Computed values

AlMe2Cl adsorbate on Ge(100)-(2×1) with every dimer atom carrying one Cl, adsorbed without dissociation, 0.78/nm²
functional: r2SCAN+rVV10
remark: at best metastable, as a reacted form is lower in r2SCAN+rVV10
shortest bond from adsorbate Al to surface Cl: 2.50 Å
largest change in Al-Cl bond length on adsorption: 0.135 Å